{"formula": "LaIr₂InN", "sg": "Cmcm", "xc": "r²SCAN", "shear elastic modulus [GPa]": 34, "tensile modulus [GPa]": 95}
{"formula": "CaY4Sb4Te", "sg": "I4/mmm", "case": "interstitial H", "xc": "r²SCAN", "Δμ_tot of the cell upon incorporation of a single H atom [μ_B]": 0.00}